Simulation summary

| Crystal | Space group | Functional | Volume [Å3/atom] |
|---|---|---|---|
| Sc5In3N8 | Pmm2 | GGA-PBE | 12 |
| trigonal Al$_6$P$_5$As | P3m1 | GFN1-xTB (tight binding) | 21 |